Within r2SCAN meta-GGA, dititanium carbide (Cmcm, #63) is found to have an E_f of -0.73 eV atom⁻¹.

barium strontium oxide (Ba2SrO3) (Immm, #71) (uniaxial [010] strain of +3%) was studied in DD-r2SCANH, where its computed band gap equals 4.84 eV.

Within DFT (PBEsol), hafnium tantalum niobium carbide (HfTaNbC2) (Imm2, #44) (biaxially strained by -2% in the (001) plane) is found to have a lowest optical phonon frequency at Γ (imaginary shown as negative) of 131.4 cm⁻¹.

KBaSb (F-43m) was studied in RPA@r2SCAN, where its E_f equals -0.92 eV atom⁻¹.

beryllium zinc iodide (BeZnI4) (I222, #23) was studied in DFT-LDA (remark: doubtful), where its hole conductivity effective mass (directional harmonic mean) equals 0.833 m_e.

the Cr-Mn-Ni compound CrMn2Ni (Fm-3m, #225) (biaxially strained by +1.2% in the (001) plane) was studied in r2SCAN meta-GGA, where its DOS within ~0.2 eV of E_F equals 0.428 states/eV per atom, its Fermi velocity averaged over the Fermi surface equals 2.127 10⁵ m/s, its DOS spin polarization near E_F equals 79.32 %, its maximum site-projected spin moment equals 3.902 Bohr magnetons, its E_strained − E_unstrained equals 1.564 meV per atom and its average in-plane normal stress (+ tensile, − compressive) equals -1.559 GPa.

Within r2SCAN meta-GGA, TiSi3O8 (C2/m, #12) is found to have a V/N of 8.4 A^3/atom.

Within r2SCAN+D3(BJ), ZrPt3S3Se5 (Pm, #6) is found to have a lowest optical phonon frequency at Γ (imaginary shown as negative) of 21.83 cm⁻¹.

1T-VSe2 (P-3m1) (+2% uniaxial strain along [0001], other dimensions held) was studied in rVV10, where its DOS within ~0.2 eV of E_F equals 0.528 states/eV per atom, its Fermi velocity averaged over the Fermi surface equals 2.819 10⁵ m/s, its DOS spin polarization near E_F equals 6.01 %, its maximum site-projected spin moment equals 0.838 Bohr magnetons, its E_strained − E_unstrained equals 1.071 meV per atom and its uniaxial normal stress (compression negative) equals 0.787 GPa.

calcium aluminum tin germanide (Ca2Al3SnGe4) (Cm, #8) was studied in HSE06 hybrid DFT, where its E_f equals -0.32 eV atom⁻¹.

Within SOGGA11, titanium zirconium silicide (TiZr2Si2) (P4/mbm, #127) (in the unit cell of TiTa2Si2) is found to have a DOS within ~0.2 eV of E_F of 0.942 states/eV per atom.

Cd6TeSe5 (Cm, #8) was studied in SCAN+rVV10 (remark: doubtful: it includes the strain energy of another functional's geometry), where its E_f equals -0.62 eV atom⁻¹.

Within DFT (PBEsol), Sr2BN2Cl (R-3m, #166) (remark: doubtful) is found to have a hole conductivity effective mass (directional harmonic mean) of 3.304 m_e.

Zr2Si2TeSe (P4mm, #99) (biaxially strained by -2% in the (110) plane) was studied in HSE06 hybrid DFT, where its computed band gap equals 0.00 eV.

Within r2SCAN+D3(BJ), Sb4S5 (P21) is found to have a unit cell dimension a of 6.884 angstrom, a cell length b of 11.94 angstrom, a length of lattice vector c of 7.080 angstrom, a crystallographic density D_x of 4.082 g/cm^3, an average nearest-neighbor distance ⟨d_NN⟩ of 2.442 angstrom and a β (conventional cell) of 115.2 °.

Within PET-OMAD-S (machine-learned potential), TaNb2Ag6In3 (Cmmm) (remark: doubtful: the cell isn't fully relaxed) is found to have an E_f of 0.15 eV atom⁻¹.